Within DFT (r2SCAN), PbSiSn₂ (I4̄2d) (+2% uniaxial strain along [110], other dimensions held) is found to have a frequency of the lowest Γ-point optical mode (negative values denote imaginary frequencies) of 35.85 cm-1.
Within rVV10, Sn3O2I2 (C2/m) (remark: without LO-TO splitting) is found to have a highest Γ-point phonon frequency of 389 cm-1.
Within hybrid DFT (HSE06), CSiSnZr (P3m1) is found to have a volume per atom of 19.0 Å³ per atom.
Within DFT (r2SCAN), CSn₇ (P4̄3m) (remark: without LO-TO splitting) is found to have a highest Γ-point phonon frequency of 427 cm-1.
In2AlP2As (P3m1) (-4.5% biaxial strain in the (0001) plane, other dimensions held) was studied in DFT (r2SCAN), where its elastic strain energy equals 60.46 meV atom⁻¹ and its average of the two in-plane principal stresses (tension taken as positive) equals -9.531 GPa.
Pd2GeSb (Pmc21) was studied in hybrid DFT (HSE06), where its calculated Eg equals 0.00 eV.
Within r2SCAN+D3(BJ)-ATM, BiNa₂O₄Y (P2/m) (at 7.5 GPa) (remark: without LO-TO splitting) is found to have a highest Γ-point phonon frequency of 513 cm-1.
NaRhTe₂ (R3m) was studied in revTPSS, where its calculated lowest direct bandgap equals 0.623 eV.
Nb2BSb (P63/mmc) was studied in DFT (LDA), where its volume per atom equals 15.8 Å³ per atom.
PdCuPO (P4/nmm) was studied in hybrid DFT (HSE06) (remark: without LO-TO splitting), where its highest Γ-point phonon frequency equals 519 cm-1.
Ag₂MgSe₄Zr (I4̄2m) was studied in DFT (PBEsol), where its frequency of the lowest Γ-point optical mode (negative values denote imaginary frequencies) equals 19.16 cm-1.
Ga₃RhSr (I4mm) was studied in SevenNet-l3i5 (machine-learned potential), where its volume per atom equals 21.2 Å³ per atom.
Within LC-ωPBE, BaCaOSe (P63mc) is found to have a calculated Eg of 8.67 eV.
Within hybrid DFT (HSE06), GaNY₃ (Pm3̄m) (-0.8% uniaxial strain along [001]) is found to have a volume per atom of 21.1 Å³ per atom.
Within r2SCAN+D3(BJ)-ATM, Cs₂F₅OTa (I4mm) is found to have a frequency of the lowest Γ-point optical mode (negative values denote imaginary frequencies) of 33.53 cm-1, an average high-frequency dielectric constant of 2.175, a static refractive index n(0) averaged over directions of 1.475 and a ne − no of 0.036.
Within DFT (r2SCAN), RbLiZrF6 (P312) (on the lattice of CsLiZrF6) is found to have a static εr of 7.0.